NiI [Fm-3m, #225] / PBEsol / formation energy 0.07 eV per atom
LaAgPb2 [P4/nmm, #129] / r2SCAN (remark: doubtful: it includes the strain energy of another functional's geometry) / formation energy -0.44 eV per atom
RhCoNiAl3 [P4mm] / PBEsol / formation energy -0.78 eV per atom
IrCu [P-6m2, #187] / RPBE / formation energy 0.13 eV per atom
GaAlBP3 [P3m1] / PBEsol / formation energy -0.24 eV per atom
Sc2AlN3 [I4/mmm, #139] / PET-OMAD-S (machine-learned potential) / formation energy -1.75 eV per atom
InBP2 [P3m1, #156] / PBE / formation energy 0.17 eV per atom
Zr2CB [P-3m1, #164] / PET-OMat-S (machine-learned potential) / formation energy -0.59 eV per atom